| Compound | Case | Method | Remark | ΔG of the reactant complex vs. separated reactants (25 °C) [kJ/mol] | First transition-state free energy with respect to infinitely separated reactants (silicon–oxygen bond formation and hydrogen transfer, 25 °C) [kJ/mol] | ΔG(INT) vs. separated reactants (adduct, 25 °C) [kJ/mol] | Gibbs energy of the second transition state relative to the separated reactants, Ge-O forms, Si-Ge breaks, O-O breaks and 2 H transfers, 25 °C [kJ/mol] | Gibbs energy ΔG of the post-reactive complex relative to the reactants at infinite separation (25 °C) [kJ/mol] |
|---|---|---|---|---|---|---|---|---|
| reaction in water in which H$_{2}$O$_{2}$, acting with the F⁻ anion, oxidizes the Si–Ge bond of SiH(GeH$_{3}$)(OH)-GeH$_{3}$ (a molecular model of SiGe) | 3 extra explicit H2O, preassociated etchant at 1 mol/L, multistep oxidation | ωB97M-V/SMD//B3LYP-D4 | this method missed its lab check | 9.6 | 58.3 | 47.0 | 67.5 | -447.1 |